reaction Ti(cyclo[CCHCHCHCH])* → Ti* + cyclo[CCHCHCHCH]* on Si-terminated TiSi(210) (axes b < c < a) by harmonic transition-state theory on rev-vdW-DF2 (remark: this method missed its lab check on barriers) => log₁₀ of the forward rate constant k_f (s⁻¹) at 200 °C -5.1, log₁₀ of the forward rate constant k_f (s⁻¹) at 300 °C -2.0, log₁₀ of the forward rate constant k_f (s⁻¹) at 400 °C 0.2, log10 of the backward rate constant in site⁻¹ s⁻¹ at 300 °C and unit coverages 9.4
gaseous nPrCOOH, name: butyric acid by ωB97M-V//ωB97X-D3(BJ) => contribution of oxygen 2p atomic orbitals to the molecular orbital that loses an electron on vertical ionization 82 %, contribution of carbon 2p atomic orbitals to the molecular orbital that loses an electron on vertical ionization 12 %, RMS radius of the orbital vacated by vertical ionization 1.4 Å
a-SiO2 with 4.1 surface OH sites per nm², band of the antisymmetric Si-Cl stretch of Cl bonded to Si (mixed with the skeletal bend at Si bonded to three Cl and O; the lower in wavenumber of 2 such; one mode per cell) at the reacting site after the step O-H* + SiCl4 → O-SiCl3* + HCl, in-plane cell area of 1.5 nm² by DFT (PBEsol) (remark: one small patch, and a learned potential made the glass; the product may have lower forms) => average bond length for the stretching mode 2.042 Å
bare Cu(100), ordered monolayer of the carboxylic acid C5H10O2 (R-COOH → RCOO* + ½ H2, R = butyl) by rev-vdW-DF2 (remark: this kind of calculation missed its lab check) => most favourable monolayer density in terms of energy per molecule (of 3.94, 4.51 and 5.26) 5.26 molecules/nm²
a-InGaZnO4 at a low density of 5.53 g/cm³, In atom (bonded to 6 O at 2.08 to 2.28 Å), undefected host, quenched structure no. 2 by DFT (r2SCAN) (remark: such values missed their lab check, which had only other elements; a learned potential made the glass; the sign means little, as η is near 1) => ¹¹⁵In NMR quadrupolar coupling parameter C_Q -156 MHz, EFG asymmetry parameter η 0.98
the gas-phase dissociative ionization e⁻ + ZrH2F2 → ZrH2F⁺ + F + 2 e⁻ by CCSD(T)//ωB97X-D3(BJ) (remark: not checked against measurements) => 0 K thermochemical threshold energy 14.49 eV
amorphous In-Ga-Zn oxide (In:Ga:Zn = 2:1:1), O atom (bonded to 4 In; 3.79 Å from the defect) at an O vacancy holding one H (charge -1; as H on metal; the missing O was bonded to 3 In and 1 Zn; nearest metals In at 2.0 Å, In at 2.1 Å, Zn at 2.3 Å, In at 2.5 Å and Zn at 3.3 Å) by LAK on r2SCAN geometries (remark: such values missed their lab check; a learned potential made the glass; it may ionize in a larger cell; metals trap two of the electrons, and in HSE06 such forms are almost never as stable as charge +1; includes a lasting rearrangement of the glass; the sign means little, as η is near 1) => nuclear quadrupole coupling constant C_Q of ¹⁷O 2.27 MHz
cubic C (Fd-3m), Al substitutional (AlC) by DFT (r2SCAN) => d_min(Al–C), q = +1 1.76 Å, distance of the Al atom from the lattice site, charge +1 0.00 Å, d_min(Al–C), q = 0 1.74 Å, distance of the Al atom from the lattice site, charge 0 0.01 Å, d_min(Al–C), q = -1 1.76 Å, distance of the Al atom from the lattice site, charge -1 0.00 Å